DFT results

MoW2Se3Te3 (Cm) by LDA -> hole mass (harmonic mean over directions) 1.280 m_e
Ga4AlAs2P2Sb (Cm) by PBEsol -> hole mass (harmonic mean over directions) 0.157 m_e, energy of mixing from Ga4AlAs4Sb and Ga4AlP4Sb in the Cm structure 1.457 meV/atom
rhombohedral antimony(III) telluride (R-3m), two-dimensional structure, 1 layer by revPBE+D3(BJ) -> hole mass (harmonic mean over directions) 0.217 m_e
tetragonal ordered PbHf<sub>0.25</sub>Zr<sub>0.25</sub>Ti<sub>0.5</sub>O<sub>3</sub> (I4mm) by PBE -> hole mass (harmonic mean over directions) 0.519 m_e
Al5PAs4 (R3m) by r²SCAN -> hole mass (harmonic mean over directions) 0.286 m_e
tetragonal ordered Al<sub>0.5</sub>In<sub>0.25</sub>Ga<sub>0.25</sub>P (P-42m) by rSCAN -> hole mass (harmonic mean over directions) 0.300 m_e
P-gold monobromide, two-dimensional structure, 3 layers by PBE+D3(BJ) (remark: doubtful) -> hole mass (harmonic mean over directions) 0.503 m_e
monoclinic thorium tritelluride (P2<sub>1</sub>/m), two-dimensional structure, 1 layer by r2SCAN+D3(BJ) -> hole mass (harmonic mean over directions) 0.534 m_e
tetragonal ordered ZnTe<sub>0.25</sub>Se<sub>0.25</sub>S<sub>0.5</sub> (P-42m) by PBEsol+D3(BJ) -> hole mass (harmonic mean over directions) 0.269 m_e, shear modulus (Hill average) 27.14 GPa, Young's modulus (Hill average) 72.17 GPa, highest zone-centre vibration of the computed cell 300.4 cm⁻¹, energy of mixing from Zn4Te3Se and Zn4SeS3 in the P-43m structure 33.18 meV/atom, Poisson's ratio (Hill average) 0.330
rhombohedral MgCa<sub>2</sub>P<sub>2</sub>O<sub>8</sub> (R-3m) by PBE (remark: doubtful) -> hole mass (harmonic mean over directions) 2.696 m_e
monoclinic PtSn<sub>2</sub>S<sub>3</sub>Se<sub>3</sub> (Cm) by r2SCAN+rVV10 -> hole mass (harmonic mean over directions) 0.654 m_e
cubic ReLiSrBaO<sub>6</sub> (F-43m) by PBE (remark: doubtful) -> hole mass (harmonic mean over directions) 1.851 m_e
orthorhombic germanium monosulfide, two-dimensional structure, 3 layers by rev-vdW-DF2 (remark: doubtful) -> hole mass (harmonic mean over directions) 0.371 m_e
orthorhombic antimony triselenide, two-dimensional structure, 2 layers by rev-vdW-DF2 -> hole mass (harmonic mean over directions) 0.727 m_e
monoclinic ordered BiSeI<sub>0.25</sub>Br<sub>0.75</sub> (Pm) by r²SCAN -> hole mass (harmonic mean over directions) 1.200 m_e
trigonal NbTaSrBa<sub>3</sub>O<sub>9</sub> (P3m1) by PBE (remark: doubtful) -> hole mass (harmonic mean over directions) 1.809 m_e